| Formula | Case | Theory | Remark | Result |
|---|---|---|---|---|
| a-Na2Si2O5 | reaction Na-O + H2O → Na-OH + H-O of one molecule with one Na-O bond, for cleavage of one typical Na–O bond of length 2.33 Å, Na center bound to 5 O, departing O bound to 1 Si and 3 Na, angles at O of 94°, 101° and 113° to the bond | rev-vdW-DF2 on r²SCAN+rVV10 geometries | the same calculation in r2SCAN+rVV10 missed its lab check on reaction energies; a learned potential made the glass; other bonds change too; the search is unsure in glasses with a metal; the attacked bond doesn't fully break | E(product) − E(empty glass) − E(free molecule) 0.67 eV |
| the reaction cyclo[C(CHCH)CH(O)CHCHCHCH]* → cyclo[C(CHC)CH(O)CHCHCHCH]* + H* on Ru(10-15) | - | r²SCAN+rVV10//rev-vdW-DF2 | not checked against measurements | ΔE of reaction with adsorbates at infinite separation -0.85 eV |
| Al-to-Ta transfer of CH3CH(CH2)CH3 on Al-terminated Al3Ta(110) (Al(CH3CH(CH2)CH3)3F* + TaF4* → Al(CH3CH(CH2)CH3)2F* + Ta(CH3CH(CH2)CH3)F4*) | - | RPBE//rev-vdW-DF2 | this method puts whole depositions too far uphill | ΔE of reaction with adsorbates at infinite separation 0.01 eV |
| the reaction Rh(acac)(CO)2* → Rh(CH3C(O)CC(CH3)O)(CO)2* + H* on Al/Rh-terminated RhAl(110) | acac: acetylacetonate | r²SCAN+rVV10//rev-vdW-DF2 | this method puts whole depositions too far uphill | ΔE of reaction with adsorbates at infinite separation -0.24 eV |
| SiI2N(C(CH3)(NCH3))(CH3)* → Me-amd* + SiI2* on Ni-terminated δ-Ni2Si(100) (b < a < c) | Me-amd: N,N'-dimethylacetamidinate | RPBE//rev-vdW-DF2 | not checked against measurements; a bond is so stretched that an adsorbate may be little more than its pieces | ΔE of reaction with adsorbates at infinite separation -0.41 eV |
| Pt (111), bare | reaction MoOF4 → MoF4* + O*, 1.07 nm² of surface per supercell | rev-vdW-DF2//r²SCAN+rVV10 | not checked against measurements; its electronic state is in doubt | reaction energy before product desorption, relative to the separated reactants 0.32 eV |
| Al(CH3)ClI* → AlClI* + CH3* on Al-terminated Al3Ti(110) | - | optB88-vdW//rev-vdW-DF2 | this method puts whole depositions too far uphill | ΔE of reaction with adsorbates at infinite separation 0.31 eV |
| the reaction N2H4* → NH2NH* + H* on Mo(110) precovered with 1.1 PhEt per nm² | 1.75 nm² cell, PhEt: ethylbenzene | optB88-vdW//rev-vdW-DF2 | not checked against measurements | ΔE of reaction with adsorbates at infinite separation -1.28 eV |
| amorphous HfO2 with 6.7×10¹⁴ OH/cm² | reaction Ru(tmm)(CO)3 → Ru(tmm)(CO)2* + CO (Ru(tmm)(CO)3 = tricarbonyl(trimethylenemethane)ruthenium) at a full inhibitor layer of (dimethylamino)trimethylsilane (bound by SiMe3(NMe2) + H* → SiC3H9* + C2H7N; 2.5 per nm²), 1.19 nm² of surface per supercell | rev-vdW-DF2//r²SCAN+rVV10 | not checked against measurements; one patch of a glass that a learned potential made | reaction energy before product desorption, relative to the separated reactants 2.03 eV |
| SiH3F(ads) → SiH2F(ads) + H(ads) on Si-terminated NiSi2(111) | - | optB88-vdW//rev-vdW-DF2 | not checked against measurements | ΔE of reaction with adsorbates at infinite separation -0.67 eV |
| pristine (100) surface of TiN | reaction MoOF4 → MoF4* + O*, 1.16 nm² of surface per supercell | rev-vdW-DF2//r²SCAN+rVV10 | not checked against measurements | reaction energy before product desorption, relative to the separated reactants -3.20 eV |
| fluorinated monoclinic ZrO2(-111), with 18.0 F per nm² | etch step *ZrF4 + HCl(g) → *ZrF4-Cl + H (on 1 O) (HCl splitting its H-Cl bond), at a site with one Zr that starts bonded to O at 1.97, O at 1.99, O at 2.24, F at 2.02, F at 2.07, F at 2.16 and F at 2.36 Å, 1.33 nm² cell | r²SCAN+rVV10 | not checked against measurements; the product is barely a minimum; the surface is metastable, as it has a lower form | relative energy of the product (separated reactants = 0) 1.02 eV |